amorphous In-Ga-Zn oxide (In:Ga:Zn = 3:2:1), In atom (bonded to 5 O; 3.99 Å from the defect) at an O vacancy (charge 0; the missing O was bonded to 3 In and 1 Ga; nearest metals In at 1.9 Å, In at 2.1 Å, In at 2.4 Å, Ga at 2.4 Å and Ga at 3.7 Å) by r²SCAN (remark: not checked against measurements; a learned potential made the glass; it may ionize in a larger cell; with the core hole its sign may differ) → initial-state In 1s binding-energy shift (relative to its element's mean in the defect-free film) -0.40 eV, initial-state In 1s binding-energy shift (relative to the same atom without the defect) -0.17 eV
Si(110), with one H on each top Si atom, etch step (*Si)(*SiH)2Si• + CH3F(g) → (*Si)(*SiH)2SiF + CH3(g) (the dangling bond taking F from CH3F), 1.25 nm² cell by transition-state theory on HSE06-D3(BJ)//r2SCAN+rVV10 with a ωB97M-V cluster correction (remark: r2SCAN+rVV10 missed its lab check on barriers; semilocal DFT tends to lower or remove radicals' barriers) → log10 of the rate of crossing the barrier in s⁻¹ (from the gas at 1 Torr, per free site, 25 °C) -10.6, log10 of the rate of crossing the barrier in s⁻¹ (from the gas at 1 Torr, per free site, 250 °C) -4.3, log10 of the rate of crossing the barrier in s⁻¹ (from the gas at 1 Torr, per free site, 600 °C) -0.7, log10 of the rate constant of crossing the barrier in s⁻¹ (from the adsorbed state, 25 °C) -3.1
amorphous In-Ga oxide (In:Ga = 2:1), O atom (bonded to 4 In; 3.79 Å from the defect) at interstitial H (charge +1; as a hydroxyl; nearest metals In at 2.5 Å, In at 2.6 Å, In at 2.7 Å, In at 2.7 Å and Ga at 3.2 Å) by HSE06 on r2SCAN geometries (remark: such values missed their lab check; a learned potential made the glass) → quadrupole coupling C_Q of ¹⁷O 2.22 MHz
sinoite (Si₂N₂O), Al–O defect pair (Al(Si)–O(N)), charge +1, spin 1/2, about C1 symmetry, nucleus: Al with 2 O at 1.67 to 1.85 Å and 2 N at 1.78 to 1.90 Å, part of the defect, 1.9 Å from the atom with the most spin by r2SCAN on HSE06 geometries (remark: the isotropic part lacks core polarization) → isotropic ²⁷Al hyperfine coupling a -23.7 MHz, axial ²⁷Al hyperfine coupling b (A∥ = a + 2b) 0.50 MHz
a-Ga-Zn-O (cation ratio Ga:Zn = 2:1), H atom (of a hydroxyl; nearest O at 0.973 and 2.16 Å; its O has Ga at 1.84 Å (which has 4 O), Zn at 2.00 Å (4 O)) at interstitial H (charge +1; as a hydroxyl; nearest metals Ga at 2.5 Å, Zn at 2.6 Å, Ga at 3.2 Å, Zn at 3.3 Å and Ga at 3.3 Å) by HSE06 on r2SCAN geometries (remark: such values missed their lab check, which had only other elements; a learned potential made the glass; includes a lasting rearrangement of the glass) → quadrupole coupling C_Q of ²H 0.273 MHz, field-gradient asymmetry η 0.07
Si adatom on freestanding monolayer 1T-SnS₂ by rev-vdW-DF2 (remark: at one charge the adatom has sunk in, nearly as a split interstitial; the same atoms are lower as another defect; such values missed their lab check) → transition level above valence band (+2/+1) -0.36 eV, transition level below conduction band (+2/+1) 1.84 eV, transition level relative to the vacuum level (+2/+1) -7.30 eV, transition level above valence band (+1/0) 1.60 eV, transition level below conduction band (+1/0) -0.12 eV, transition level relative to the vacuum level (+1/0) -5.34 eV
Zr (P63/mmc), B migration by the interstitial mechanism, at the highest saddle for diffusion in three dimensions, B next to 6 Zr by r²SCAN → Bader charge of B -1.92 e, Bader volume of B 16.5 Å³
a-In-Zn-O (cation ratio In:Zn = 1:3), In atom (bonded to 6 O; 3.34 Å from the defect) at an O vacancy with one H 3.4 Å away (charge -1; as H on metal; the missing O was bonded to 3 In and 1 Zn; the metals nearest to the vacant site are In at 1.7 Å, Zn at 2.0 Å, Zn at 2.2 Å, Zn at 2.7 Å and Zn at 3.0 Å) by r²SCAN (remark: such values missed their lab check, which had only other elements; a learned potential made the glass; it may ionize in a larger cell; metals trap two of the electrons, and in HSE06 such forms are almost never as stable as charge +1) → quadrupole coupling C_Q of ¹¹⁵In 143 MHz, field-gradient asymmetry η 0.85
Si-rich a-SiN:H with 13 at.% H (Si₅₂N₅₆H₁₆ model), reaction Si-N + HCl → Si-Cl + H-N of one molecule with one Si-N bond, Si bonded to 3 N and 1 Si is attacked and N bonded to 3 Si leaves, its back bonds at 103° and 113° to the one 1.78 Å bond chosen for a low TS by rev-vdW-DF2 on r2SCAN+rVV10 geometries (remark: the same calculation in r2SCAN+rVV10 missed its lab check on reaction energies; the glass is a bond-switching model; the attacked bond doesn't fully break) → reaction energy (from the free gas and the empty glass, negative if favourable) -0.72 eV
rhombohedral perovskite LaAlO₃, Fe incorporated on the Al sublattice (Fe(Al)), N↑ − N↓ equivalent to 4 μB at q = +1 and 5 μB at q = 0 by DD-r2SCAN (remark: such values missed their lab check) → emission width at 0 K (electron capture at charge +1) 0.66 eV
[Ag(NO₃)(H₂O)₃](aq) ⇌ [Ag(NO₃)(OH)]⁻(aq) + 2 H₂O + H⁺(aq), ligand, in any protonation state: nitrate by ωB97M-V/SMD//B3LYP-D4 with no outer waters and a literature proton hydration energy (remark: this method missed its lab check; the method's mean absolute error on like measurements is 4.1 log units) → pKa at 25 °C 9.3, standard Gibbs energy of reaction at 25 °C 53.1 kJ/mol
H₃PO₄-induced rupture of the Si-O linkage in the Si(CH₂CH₂CF₃)(OH)₂-OSiH₃ cluster (a model of a low-k film or a silane monolayer) in aqueous solution, 3 additional explicit water molecules, 1 M etchant, associative mechanism by B3LYP-D4/C-PCM (remark: this method missed its lab check; a lower path may exist) → Gibbs energy rise at 25 °C (between the two points that set ωB97M-V's barrier) 88.9 kJ/mol
HfO₂:Y (Pca2₁, 6.25% cation-site substitution, 1.56% of O sites vacant for charge balance), (001) thin film, +3% epitaxial strain, one Hf₃₀Y₂O₆₃ SQS supercell, lowest unconstrained path found for ferroelectric switching of 32 f.u. by HSE06 on r2SCAN+rVV10 geometries (remark: not checked against measurements; the path passes a structure below both polar states; its saddle is one of uniform reversal) → switching barrier 13.7 meV per formula unit
Ni₂Si (Pnma, no. 62), freestanding (001) thin film (t = 1.05 nm), 18 atomic planes, both surfaces ending in Ni 0.64 Å above the adjacent Si plane as cut by PBEsol on rescaled r2SCAN geometries → density of states at the Fermi level 0.466 states/(eV atom)
low-density amorphous structure of InGaZnO₄ at 5.24 grams per cubic centimetre, Zn atom (neighbours O at 1.92, 1.92 and 1.96 Å; nearest metal Ga at 2.66 Å; 2.22 Å from the defect) at an O vacancy holding one H (charge 0; as H on metal; the missing O was bonded to 2 In and 2 Zn; nearest metals In at 2.0 Å, Zn at 2.2 Å, Zn at 2.2 Å, In at 2.2 Å and Ga at 2.7 Å) by r²SCAN (remark: a learned potential made the glass; it may ionize in a larger cell; this form is never the stable one in HSE06) → net s spin on the atom (in its PAW sphere) 0.035 electrons, net p spin on the atom (in its PAW sphere) 0.039 electrons, net d spin on the atom (in its PAW sphere) 0.035 electrons
Si(001)/SiO₂ interface, Si dangling bond (backed by three Si, a centre of the Pb family) near the interface, 0.9 Å into the Si from interface 1, total charge 0, reaction: Si-F + H2O → Si-OH + HF by RPBE (remark: one path at one site in one model; the reactants have a lower arrangement; not checked against measurements) → forward barrier 0.72 eV
magnesium- and titanium-codoped wurtzite GaN, with 16.7% and 16.7% of cation sites occupied, respectively, (0001) film, 0% biaxial strain, Ga₃₂Mg₈Ti₈N₄₈ SQS cell, homogeneous polarization switching via the h-BN-like structure by HSE06 on r2SCAN+rVV10 geometries (remark: not checked against measurements) → switching barrier 382.3 meV per formula unit
bcc Mo Σ5 (001) twist grain boundary containing Sb, areal solute density 1/0.99 nm⁻² by RPBE (remark: only its sign in r2SCAN was checked against measurements) → Rice-Wang change in the work of separation per solute atom (negative if embrittling) (solute at its most stable site on either fracture surface) -2.70 eV
SrZrO₃–BaZrO₃ perovskite superlattice with (110) orientation, period: 1 + 1 cation planes, stress: zero, space group: P42/nmc by r2SCAN+rVV10 (remark: not checked against measurements) → effective coordination number of Ba 10.6, largest displacement of Ba from its ideal site 0.08 Å, mean bond length of Zr 2.099 Å, shortest bond of Zr 2.095 Å, effective coordination number of Zr 6, largest displacement of Zr from its ideal site 0.00 Å
amorphous indium tin oxide (In:Sn = 5:1 in atomic ratio) with interstitial hydrogen, 155-atom model no. 6 by DD-PBE0 + transition-state theory with r2SCAN prefactors (remark: a learned potential made the glass; the activation energy is too high, to judge by measurements on In-Ga-Zn oxides) → activation energy of the defect's diffusivity (charge +1, 100 to 400 °C) 1.19 eV, log10 of the diffusivity's Arrhenius prefactor in cm²/s (charge +1, 100 to 400 °C) -1.1
(111) face of bare platinum, ordered monolayer of the alcohol C18H38O (R-OH → RO* + ½ H2, R = octadecyl), 3.75 molecules/nm², 1 per cell by rev-vdW-DF2 (remark: this kind of calculation missed its lab check) → monolayer thickness (from the uncoated surface's top atom to the molecules', not counting H) 16.9 Å
HfZrO4 (Pc), C on O's site next to F on O's site, polar orthorhombic phase, Hf and Zr in alternate (001) planes, charge 0, spin 1/2, on the O site with 1 Hf and 2 Zr at a mean 2.11 Å and the O site with 2 Hf and 2 Zr at a mean 2.19 Å, about C1 symmetry, nucleus: F with 2 Zr at 2.20 to 2.28 Å, 1 Hf at 2.26 Å and 1 O at 2.44 Å, part of the defect, 2.82 Å from the atom with the most spin by PBEsol on HSE06 geometries (remark: this charge is never the stable one) → net spin on the atom (in its Voronoi cell) 0.001 electrons
zinc-blende GaAs (F4̄3m, no. 216), Se–vacancy defect pair (Se(As)–V(As)), at the lowest point of the migration energy curve by r²SCAN (remark: a rival form or path lies close; this method missed its lab check) → relaxation volume (charge -2, Fermi level at the valence band top) -6.9 Å³, relaxation volume (charge -2, Fermi level at the conduction band bottom) -42.3 Å³
monoclinic As₂Se₃ (P2₁/c, no. 14), C incorporated on the Se sublattice (C(Se)), occupying 4e with 2 As neighbours at an average 2.41 Å by HSE06 → distance from the C atom to its nearest neighbour, Se (charge +2) 1.96 Å, displacement of the C atom from the lattice site (charge +2) 1.90 Å